bare (111) face of copper, reaction SiH3(NSi2H6) → SiH2(NSi2H6)* + H* at a full inhibitor layer of aniline (bound by aniline → C6H6N* + ½ H2; 5.4 per nm²), less one molecule per cell,, lateral cell area: 1.48 nm² by r2SCAN+rVV10 (remark: an unconfirmed saddle) => Bader charge of the reacting Cu atom at the transition state -0.06 e, Bader charge of the reacting Si atom at the transition state 2.27 e, Bader charge of the reacting H atom at the transition state -0.32 e